Calculated properties

Within hybrid DFT (HSE06), Al on Hf's site next to Sr on Hf's site in monoclinic HfO2 (P21/c) (in its lowest form at each charge) (remark: not checked against measurements) is found to have a change in formation energy at a hydrostatic volume change of -1.5% (charge -3, Fermi level at the valence band top) of 228 meV, a change in formation energy at a hydrostatic volume change of +1.5% (charge -3, Fermi level at the valence band top) of -186 meV, a change in formation energy at -2% biaxial strain in the (001) plane (charge -3, Fermi level at the valence band top) of 447 meV, a change in formation energy at +2% biaxial strain in the (001) plane (charge -3, Fermi level at the valence band top) of -388 meV, a change in formation energy at -1% strain under uniaxial stress along [100] (charge -3, Fermi level at the valence band top) of 184 meV and a change in formation energy at +1% strain under uniaxial stress along [100] (charge -3, Fermi level at the valence band top) of -186 meV.
Within PW6B95-D3(BJ)//ωB97X-D3(BJ), the initial complex formed between InF<sub>3</sub> and SiF<sub>2</sub> in the gas phase en route to the insertion product In(SiF<sub>3</sub>)F<sub>2</sub> (singlet spin state) (remark: not checked against measurements) is found to have an enthalpy at 298 K relative to the separated reactants of -114.7 kJ/mol.
SiHI<sub>2</sub> on CoSi<sub>2</sub>(111), Si-terminated, precovered with acac (3.4 nm⁻²) (1.49 nm² cell, acac: acetylacetonate) was studied in rev-vdW-DF2 (remark: a pose with a barely broken bond is lower; an adsorbed state may be short-lived; the layer has a lower arrangement that the search missed), where its shortest bond from adsorbate Si to surface Co equals 2.26 Å, its shortest bond from adsorbate Si to surface Si equals 2.60 Å, its longest I-Si bond length within the adsorbate equals 2.67 Å and its Si-H bond length within the adsorbate equals 1.48 Å.
Interstitial P in zinc-blende InP (F-43m) (net spin 0 μB at charge +1 and 1 μB at charge 0) was studied in DD-r²SCAN (remark: a lower electronic state was found; one vibration describes it poorly; from an extrapolated curve; such values missed their lab check), where its Huang Rhys factor (charge 0, from the geometry of charge +1) equals 78.